DFT results

WAl5 in P6322, bismuth atom occupying an aluminum lattice site (site 3 of 3), substitution level 1/30; DFT-r2SCAN; substitution energy: 3.21 eV
cubic Co4B6O13 in I-43m, Cu replacing Co (CuCo), sublattice concentration 1/8; DFT-r2SCAN (remark: not the ground state); substitution energy: 1.34 eV
Fr2AgTlI6 in Fm-3m, Cd substituting for Tl, 1 in 4; DFT-r2SCAN (remark: doubtful); substitution energy: -0.26 eV
NiCo2Se4 in I41/amd, S substituting for Se, 1 in 16; N12 (remark: doubtful: it includes the strain energy of another functional's geometry); substitution energy: -0.09 eV
rhombohedral CaCu3Se3 in R-3, Mg replacing Ca (MgCa), sublattice concentration 1/4; DFT-r2SCAN; substitution energy: 1.98 eV
trigonal In2Ga6As5Sb3 in P3m1, Ge replacing Sb (GeSb) (next to 1 Ga and 3 In), sublattice concentration 1/9; vdW-DF-C09 (remark: doubtful: it includes the strain energy of another functional's geometry); substitution energy: -0.04 eV
monoclinic Ca4PBr5 in C2/m, Ge replacing P (GeP), sublattice concentration 1/4; DFT-PBEsol; substitution energy: 2.64 eV
HfZrSn2Se8 in P3m1, Sb substituting for Sn (site 1 of 2), 1 in 6; SevenNet-0+D3(BJ) (machine-learned potential); substitution energy: 0.61 eV
hexagonal Y10In3Te3 in P-62m, S replacing Te (STe), sublattice concentration 1/6; DFT-HSE06; substitution energy: -0.06 eV
rock-salt NbC in Fm-3m, W substituting for Nb, 1 in 16; AM05 (remark: doubtful: it includes the strain energy of another functional's geometry); substitution energy: 1.36 eV
2H-MoTe2 in P63/mmc, Pb substituting for Mo, 1 in 8; rVV10 (remark: doubtful); substitution energy: 3.08 eV
cubic Mg2Si in Fm-3m, Cr replacing Mg (CrMg), sublattice concentration 1/32; MACE-MPA-0 (machine-learned potential); substitution energy: 1.11 eV